{"formula": "FrPbSb", "sg": "C2/m", "xc": "r²SCAN+rVV10", "nearest neighbours (Pb–Sb) [Å]": 3.02, "nearest neighbours (Fr–Sb) [Å]": 3.95}
{"formula": "ScIrGa3", "sg": "Pm-3m", "xc": "r2SCAN", "states at the Fermi level per eV per atom of its element (Sc 3d)": 0.58, "states at the Fermi level per eV per atom of its element (Ir 5d)": 0.49, "states at the Fermi level per eV per atom of its element (Ga 4s)": 0.049, "states at the Fermi level per eV per atom of its element (Ga 4p)": 0.19}
{"formula": "monoclinic Ba2MnH6P4O16", "sg": "P2_1/c", "xc": "r²SCAN+U", "magnetic moment [μB per atom]": 0.17}
{"formula": "monoclinic lanthanum nickel germanide (La2NiGe2)", "sg": "C2/m", "xc": "r2SCAN", "field gradient Vzz (Ni) [×10²¹ V/m²]": 1.68, "field gradient's asymmetry (Ni)": 0.15, "quadrupole coupling size (Ni) [MHz]": 6.59, "highest NQR line (Ni) [MHz]": 3.31}
{"formula": "rhombohedral Li8OBr3Cl3", "sg": "R-3m", "xc": "r2SCAN", "nearest neighbours (Li–O) [Å]": 1.94, "nearest neighbours (Li–Cl) [Å]": 2.51, "nearest neighbours (Li–Br) [Å]": 2.65}
{"formula": "monoclinic silver manganese indium sulfide (Ag2Mn2InS6)", "sg": "C2/m", "xc": "r2SCAN", "states at the Fermi level [per eV per atom]": 0.29}
{"formula": "monoclinic NpK3Sb2Te6", "sg": "C2/m", "xc": "r²SCAN+rVV10", "field gradient Vzz (Sb) [×10²¹ V/m²]": -2.18, "field gradient's asymmetry (Sb)": 0.04, "quadrupole coupling size (Sb) [MHz]": 28.6, "highest NQR line (Sb) [MHz]": 8.57}
{"formula": "La2ZnBi4", "sg": "P-4m2", "xc": "r²SCAN+rVV10", "reflectance (450 nm) [%]": 50, "reflectance (550 nm) [%]": 47, "reflectance (633 nm) [%]": 46, "reflectance (650 nm) [%]": 46}